DFT results

PET-MAD-S 1.6 (machine-learned potential) run on Mg8Pt4Pd2LiZn (P2/m) finished: shear modulus (VRH average) = 35.76 GPa, E_VRH = 94.24 GPa, νH = 0.318, polycrystalline longitudinal elastic wave velocity vl = 4.022 km/s, isotropic aggregate VS = 2.080 km/s, elastic Debye temperature θD = 276.2 K
SCAN run on Ti4TaGe5 (P4/mmm) finished: calculated band gap = 0.00 eV
HSE06 run on LaOs2Hg2C (P4/mmm) finished: formation energy per atom = 0.11 eV/atom
HSE06+D3 run on C10H4F2O2Se (Pnma) finished: crystal density = 2.019 g/cm³, avg. NN distance rNN = 1.265 Å, unit-cell parameter a = 20.16 Å, b lattice parameter = 11.44 Å, lattice constant c = 3.894 Å, ⟨d⟩ from the Se site to its 2 NNs = 1.850 Å